Calculated properties

Q: What does DFT-HSE06 give for Cl occupying the oxygen site in amorphous 1:4:1 In-Ga-Zn oxide (remark: a learned potential made the glass; not checked against measurements; the sites that gave a value needn't be typical; some of the neutral vacancies are shallow in r2SCAN, and may ionise in a larger cell)?
A: The standard deviation over sites of the Fermi level, counted upwards from the conduction band minimum, at which the ion takes two electrons and parts into a neutral O vacancy and a distant ion (charge +1) is 0.24 eV.

Task: estimate the HSE06 (relaxed in HSE06) result for one Cl atom replacing one O atom in amorphous Ga-Zn oxide (Ga:Zn atomic ratio 2:1) (remark: a learned potential made the glass; not checked against measurements).
Answer: standard deviation over sites of the Fermi level, counted upwards from the conduction band minimum, at which the ion takes two electrons and parts into a neutral O vacancy and a distant ion (charge +1) 0.37 eV

Q: What does HISS give for F on O's site in amorphous InGaZnO4 of low density (4.75 g/cm³) (remark: a learned potential made the glass; not checked against measurements)?
A: The standard deviation over sites of the Fermi level, counted upwards from the conduction band minimum, at which the ion takes two electrons and parts into a neutral O vacancy and a distant ion (charge +1) is 0.27 eV.

Task: estimate the HSE06 (relaxed in HSE06) result for one F atom replacing one O atom in amorphous Ga-Zn oxide (Ga:Zn atomic ratio 1:2) (remark: a learned potential made the glass; not checked against measurements).
Answer: standard deviation over sites of the Fermi level, counted upwards from the conduction band minimum, at which the ion takes two electrons and parts into a neutral O vacancy and a distant ion (charge +1) 0.24 eV

Task: estimate the DFT-HSE06 result for Cl on O's site in amorphous In-Ga oxide (In:Ga = 1:5) (remark: a learned potential made the glass; not checked against measurements; the sites that gave a value needn't be typical).
Answer: standard deviation over sites of the Fermi level, counted upwards from the conduction band minimum, at which the ion takes two electrons and parts into a neutral O vacancy and a distant ion (charge +1) 0.30 eV